* ordered PbS0.5Se0.5 (space group P4/mmm, tetragonal), uniaxial strain ε = +2% along [001]: MACE-MPA-0 (machine-learned potential) lowest optical phonon frequency at Γ (imaginary shown as negative) -63.87 1/cm
* Rb2PbSnI6 (space group P4/mmm): PET-MAD-S 1.6 (machine-learned potential) lowest optical phonon frequency at Γ (imaginary shown as negative) -29.73 1/cm
* B3NPAs (space group Cm), at 2.5 GPa: GFN1-xTB (tight binding) calculated Eg^dir 0.458 eV
* Ta3ZrSi4 (space group Pmm2, orthorhombic): GGA-PBE heat of formation -0.30 eV/atom
* Zn2MgO3 (space group P3m1, trigonal), ε_biax = +2.4% in the (0001) plane: GGA-PBEsol CBM effective mass 0.22 m0
* GaInCu2O4 (space group P-3m1, trigonal), ε_biax = +2.4% in the (10-10) plane: GGA-PBE ΔE vs. the undeformed cell 11.95 meV per atom, mean in-plane stress σ∥ (positive = tensile) 6.073 GPa
* Co8MoTaTi2 (space group P3m1, trigonal): EAM (force field) lowest optical phonon frequency at Γ (imaginary shown as negative) 54.35 1/cm
* ordered W0.5Mo0.5N (space group P-3m1, trigonal): GGA-PBEsol density of states N(E) averaged over approximately EF ± 0.2 eV 0.433 states/eV per atom, Fermi velocity averaged over the Fermi surface 7.434 10⁵ m/s
* AlAg (space group P-6m2, hexagonal), +2.4% biaxial strain parallel to (0001), zero out-of-plane strain: GGA-PBEsol average nearest-neighbour interatomic distance 2.781 Å, d_min(Ag–first shell) 2.781 Å, longest Ag–neighbour distance in the first coordination sphere 3.002 Å
* ordered Si2.5Ge0.5N4 (space group Pm, monoclinic), uniaxial strain ε = -1.5% along [100]: GFN1-xTB (tight binding) CBM effective mass 0.70 m0
* ZrTiBa2O6 (space group P4/mmm, tetragonal), +2% [100] uniaxial strain, lateral dimensions fixed: GGA-PBEsol (remark: doubtful) directionally averaged hole effective mass (harmonic mean) 1.293 m0
* germanium monosulfide (GeS), atomically thin sheet: r²SCAN calculated Eg^dir 2.174 eV